First-principles data

DFT (PBEsol) predicts that the (110) face of Heusler SnCo$_{2}$Ti (4.2 Å thick film) has a mean distance to the nearest neighbour of 2.343 Å, a distance between the film's outermost nuclei of 2.663 Å and a shortest distance between two atoms of 2.259 Å. DFT (PBE) predicts that the (100) face of SnGeO$_{4}$ (Pmn2$_{1}$) (4.6 Å thick film) has a mean distance to the nearest neighbour of 1.823 Å, a distance between the film's outermost nuclei of 4.993 Å and a shortest distance between two atoms of 1.656 Å. DFT-LDA predicts that the (010) face of TiTaSi$_{4}$ (titanium tantalum silicide) (P2$_{1}$/m) (3.6 Å thick film) has a mean distance to the nearest neighbour of 2.436 Å, a distance between the film's outermost nuclei of 2.103 Å and a shortest distance between two atoms of 2.347 Å. PBE+D3(BJ) gives a two-dimensional (2D) nanosheet of 1T-hafnium disulfide (1L nanosheet) a mean distance to the nearest neighbour of 2.547 Å, a height between the outermost atoms of 2.918 Å and a lattice constant a of 3.616 Å. DFT (r2SCAN) predicts that the (11$\bar{2}$0) face of AlIn$_{2}$NP$_{2}$ (P3m1) (5.8 Å thick film) has a mean distance to the nearest neighbour of 2.227 Å, a distance between the film's outermost nuclei of 4.692 Å and a shortest distance between two atoms of 2.077 Å. DFT (PBEsol) predicts that the (101) face of Pt-Pb compound PtPb$_{4}$ (P4/nbm) (8.9 Å thick film) has a mean distance to the nearest neighbour of 2.796 Å, a distance between the film's outermost nuclei of 7.257 Å and a shortest distance between two atoms of 2.769 Å. PBE+D3(BJ) predicts that a two-dimensional (2D) nanosheet of Sb$_{2}$S$_{3}$ (antimony trisulfide) (C2/m) (2-layer) has a mean distance to the nearest neighbour of 2.509 Å, a height between the outermost atoms of 15.62 Å and a mean spacing of the layers of 9.009 Å. DFT (PBE) gives the (11$\bar{2}$0) face of Sr$_{2}$N (strontium subnitride) (R$\bar{3}$m) (7.7 Å thick film) a mean distance to the nearest neighbour of 2.384 Å, a distance between the film's outermost nuclei of 5.931 Å and a shortest distance between two atoms of 2.344 Å. DFT-LDA predicts that the (110) surface of TaC (F-43m) (10.1 Å film) has a mean distance to the nearest neighbour of 2.028 Å, a distance between the film's outermost nuclei of 8.534 Å and a shortest distance between two atoms of 1.997 Å. DFT (PBE) gives a sheet of Hf6S10TeSe a mean distance to the nearest neighbour of 2.572 Å, a height between the outermost atoms of 3.408 Å, a lattice constant a of 7.385 Å, a lattice constant b of 9.740 Å, a mean distance from Se to its 3 nearest neighbours of 2.690 Å and a mean distance from Te to its 3 nearest neighbours of 2.907 Å. PBE+D3(BJ) gives a two-dimensional (2D) nanosheet of Pb$_{3}$SnO$_{4}$ (lead tin oxide) (Pm) (1L nanosheet) a mean distance to the nearest neighbour of 2.200 Å, a height between the outermost atoms of 2.775 Å, a lattice constant a of 4.681 Å and a lattice constant b of 5.607 Å. DFT (PBEsol) gives the (11$\bar{2}$0) face of CdZnSe$_{2}$ (cadmium zinc selenide) (P3m1) (4.1 Å thick film) a mean distance to the nearest neighbour of 2.421 Å, a distance between the film's outermost nuclei of 2.709 Å and a shortest distance between two atoms of 2.370 Å. DFT (PBE) gives the (100) face of RuCoNiSi$_{6}$ (ruthenium cobalt nickel silicide) (Imm2) (7.6 Å thick film) a mean distance to the nearest neighbour of 2.330 Å, a distance between the film's outermost nuclei of 5.919 Å and a shortest distance between two atoms of 2.305 Å. DFT (PBEsol) gives the (010) face of CdHgZnTe$_{3}$ (cadmium mercury zinc telluride) (Imm2) (4.5 Å thick film) a mean distance to the nearest neighbour of 2.655 Å, a distance between the film's outermost nuclei of 2.796 Å and a shortest distance between two atoms of 2.555 Å. DFT (PBEsol) predicts that the (010) face of Be-V-Mn compound BeVMn (Ama2) (3.9 Å thick film) (remark: doubtful) has a mean distance to the nearest neighbour of 2.165 Å, a distance between the film's outermost nuclei of 2.801 Å and a shortest distance between two atoms of 2.153 Å. DFT (PBEsol) predicts that the (001) surface of HfTiO4 (P2/c) (10.1 Å film) has a mean distance to the nearest neighbour of 1.936 Å, a distance between the film's outermost nuclei of 8.543 Å and a shortest distance between two atoms of 1.849 Å.